P_N⁰ in In₄NP₂As [R3m, no. 160] (32-atom cell) was studied in PW91, where its calculated HOMO-LUMO gap equals 0.000 eV.

InGaS₃ [R3c, no. 161] was studied in DFT-LDA, where its transverse elastic wave velocity in the polycrystal equals 2.289 km/s and its elastic Debye temperature θD equals 285.6 K.

Pt_Ni in RuNiAl₂ [Fm-3m, no. 225] (1 in 8) was studied in MS2, where its density of states within about 0.4 eV of the Fermi energy equals 0.339 states/eV per atom.

Measurements on TiB (Pnma) find a formation enthalpy of -160 kJ/mol (298 K). B27-TiB was studied in rev-vdW-DF2 (remark: doubtful: it includes the strain energy of another functional's geometry), where its E_f equals -0.84 eV atom⁻¹.

V_Te⁰ (site 2 of 4) in WSeTe [Cm, no. 8] (24-atom cell, from the pure elements) was studied in r²SCAN+rVV10 (remark: doubtful: it includes the strain energy of another functional's geometry), where its defect formation energy equals 3.33 eV.

Ta substituting for W in MoW2N3 [R32] (12.5% Ta) was studied in r²SCAN, where its density of states within about 0.4 eV of the Fermi energy equals 0.509 states/eV per atom.

Within MS2, PdAu [Pm-3m, no. 221] (remark: doubtful: it includes the strain energy of another functional's geometry) is found to have an enthalpy of mixing ΔH_mix with respect to pure Im-3m gold and Im-3m palladium of -87.94 meV/atom.

Within PET-OMat-S (machine-learned potential), Sb_S in ordered Ag₂S₀.₅Se₀.₅ [Amm2, no. 38] (1 in 4) is found to have a ΔE_sub of 1.11 eV.